Task: estimate the PBE+D3(BJ) result for HfReS$_2$Se$_2$ [P-6m2].
Answer: density of states within about 0.4 eV of the Fermi energy 0.417 states/eV per atom

Task: estimate the DFT-PBE result for BiHf$_3$P$_2$Ru$_3$ [P-6].
Answer: density of states within about 0.4 eV of the Fermi energy 0.488 states/eV per atom and highest Γ-point phonon frequency of the simulation cell 362.6 cm^-1

Q: What does DFT-PBE give for the point defect B$_\text{Ge}$ (site 4 of 7) in Ge$_7$Si$_2$Sn [Cm] (substitution level 1/21)?
A: The density of states within about 0.4 eV of the Fermi energy is 0.101 states/eV per atom.

Q: What does DFT-PBEsol give for Pt$_3$S$_2$SeTe$_3$ [R3]?
A: The density of states within about 0.4 eV of the Fermi energy is 0.290 states/eV per atom and the energy relative to the composition-weighted average of Pt$_3$Se$_4$S$_2$ and Pt$_3$Te$_4$S$_2$ in their R3 forms is -4.355 meV/atom.

Q: What does DFT (r2SCAN) give for the neutral point defect V$_\text{Al}$ in AlB$_3$P$_2$Sb$_2$ [Cmm2] (32-site supercell)?
A: The density of states within about 0.4 eV of the Fermi energy is 0.151 states/eV per atom.

Q: What does DFT-PBE give for the neutral point defect V$_\text{In}$ in AsInPd$_5$ [P4/mmm] (28-site supercell)?
A: The density of states within about 0.4 eV of the Fermi energy is 0.328 states/eV per atom.

Q: What does PBE+D3(BJ) give for the point defect Cl$_\text{S}$ (site 2 of 6) in Mo$_3$S$_6$Se$_2$Ta [Pm] (substitution level 1/12) (remark: doubtful)?
A: The density of states within about 0.4 eV of the Fermi energy is 0.154 states/eV per atom.

Task: estimate the GFN1-xTB (tight binding) result for the neutral point defect C$_\text{Si}$ (next to 4 Si) in CSi$_7$ [P-43m] (32-site supercell).
Answer: density of states within about 0.4 eV of the Fermi energy 0.167 states/eV per atom